DFT results

Task: estimate the DD-PBE0 on HSE06 geometries result for Be at the Ga position complexed with a Ga vacancy in monoclinic gallia (charge -1, spin 1/2, on the Ga site with 4 O at a mean 1.84 Å and the Ga site with 6 O at a mean 2.00 Å, about C1 symmetry, nucleus: Be with 3 O at 1.54 to 1.61 Å, part of the defect, 4.51 Å from the atom with the most spin) (remark: this charge is never the stable one; the ground state is unsure).
Answer: isotropic hyperfine coupling constant for ⁹Be 0.02 MHz, ⁹Be anisotropic hyperfine parameter b (A∥ = a + 2b) -0.19 MHz, e²qQ/h (⁹Be) 2.04 MHz and ∫(ρ↑ − ρ↓) dV over the atom's Voronoi cell 0.000 electrons